At the HSEsol level, the (10-10) surface of Ca2Pd6As3 (P-62m) (18.9 Å film) shows a density of states within about 0.2 eV of the Fermi level of 0.215 states/eV per atom.